Task: estimate the HSE result for ZrPd5Zn (P4/mmm).
Answer: volume per atom 16 A^3/atom

Q: What does MACE-MPA-0 (machine-learned potential) give for ScTa3B4 (Pmm2)?
A: The ΔHf is -0.7 eV atom⁻¹.

Task: estimate the HISS result for RhCo2Ni2Al5 (P4/mmm).
Answer: c33 342.7 GPa, c44 149.6 GPa, ν_VRH 0.230, polycrystalline longitudinal sound velocity 7.493 km s⁻¹, vt (polycrystal) 4.435 km s⁻¹ and elastic Debye temperature θD 645.6 K

Task: estimate the WC result for Ba2SrGaO (P4/mmm).
Answer: N(E) within ~0.2 eV of EF 0.727 states/eV per atom

Task: estimate the r²SCAN result for LaIrGa2 (Cmcm).
Answer: ΔHf -0.8 eV atom⁻¹

Task: estimate the N12-SX result for Cu3AuS2 (R32) (+4.5% strain along [0001], no Poisson relaxation).
Answer: theoretical minimum direct energy gap 2.256 eV

Task: estimate the WC result for Cr4Zn2CAs (P-3m1).
Answer: N(E) within ~0.2 eV of EF 1.058 states/eV per atom and maximum local spin moment 0.000 μB

Q: What does mBJ give for ZnAl3AsTe4 (P1) (remark: doubtful)?
A: The electron band mass is 0.43 m₀.

Q: What does r²SCAN give for W3CrB4 (Imm2) (uniaxial [100] strain of +0.75%)?
A: The a-axis lattice constant is 3.100 Å, the b-axis length is 3.084 Å, the length of lattice vector c is 16.60 Å, the mass per unit volume is 13.53 g/cc, the mean nearest-neighbour distance is 2.069 Å and the minimum first-shell coordination distance d_min of W is 2.287 Å.

Task: estimate the HISS+SOC result for La2Pd2AlInGa4 (Pmm2).
Answer: theoretical bandgap 0.0 eV

Task: estimate the GGA-PBEsol result for Ni4AgGa (Cmmm).
Answer: ΔHf 0.0 eV atom⁻¹

Q: What does PET-OMAD-S (machine-learned potential) give for IrCu5Al (R3m) (remark: without LO-TO splitting)?
A: The maximum zone-center phonon frequency (no LO-TO splitting) is 319 cm^-1.